Simulation summary

According to r²SCAN, LiCuNb2O6 (space group R3) has a m*_DOS (electrons) of 7.3 mₑ, a conduction-band effective DOS at 300 K of 5e+20 cm⁻³, an energy separation to the next conduction band of 0.00 eV, a mh* of 5.5 mₑ, a mh* (DOS) of 17 mₑ and an effective valence band density of states (300 K) of 1.7e+21 cm⁻³.
According to r²SCAN, the gadolinium indium oxide Gd₅In₃O (space group I4/mcm) has a number of electrons in occupied 5d states per Gd atom of 1.9, an EF-referenced center of mass of the occupied Gd 5d partial DOS of -1.80 eV, a number of electrons in occupied 4f states per Gd atom of 7.0, an EF-referenced center of mass of the occupied Gd 4f partial DOS of -5.56 eV, a number of electrons in occupied 5s states per In atom of 1.2 and an EF-referenced center of mass of the occupied In 5s partial DOS of -5.34 eV.
At the r²SCAN+U level, the cerium vanadium oxide Ce₅V₂O₁₂ (space group P1) shows a mean atoms-in-molecules (AIM) charge on Ce of 2.28 e, a mean atoms-in-molecules (AIM) charge on V of 2.06 e and a mean atoms-in-molecules (AIM) charge on O of -1.29 e.
According to r²SCAN+rVV10, the indium niobium sulfide In₂Nb₃S₆ (space group R32) has a principal EFG component Vzz at the In site of -3.52 ×10²¹ V/m², a η of the EFG at In of 0.00, a magnitude of the In quadrupole coupling constant of 65.7 MHz, a highest-frequency In NQR line of 11.0 MHz, a principal EFG component Vzz at the S site of 1.98 ×10²¹ V/m² and a η of the EFG at S of 0.78.